Simulation summary

- single Cu adatom on the Ta(110) surface alloy with 25 at.% Ag in the outermost layer: r2SCAN+rVV10 (remark: the added element's arrangement is assumed) distance to the nearest Ta atom (at its lowest site) 2.57 Å, height above the clean surface's outermost atom (at its lowest site) 1.81 Å, Bader charge (at its lowest site) -0.45 e, magnitude of its Hirshfeld spin moment (at its lowest site) 0.00 μB
- individual Ge adatom on the bare Ta-terminated (0001) face of θ-phase TaN: rev-vdW-DF2 distance to the nearest Ta atom (at its lowest site) 2.66 Å, height above the clean surface's outermost atom (at its lowest site) 2.05 Å, Bader charge (at its lowest site) -0.53 e, magnitude of its Hirshfeld spin moment (at its lowest site) 0.00 μB
- a single Mo adatom on Cu(111) with Ta in a quarter of its top layer: r2SCAN+rVV10 (remark: the adatom is metastable, as it's lower once it enters or rearranges the surface; the adatom is partly embedded, or the surface buckles under it; functionals disagree on its spin; the added element's arrangement is assumed) distance to the nearest Ta atom (at its lowest site) 2.29 Å, height above the clean surface's outermost atom (at its lowest site) 1.66 Å, Bader charge (at its lowest site) 0.16 e, magnitude of its Hirshfeld spin moment (at its lowest site) 1.76 μB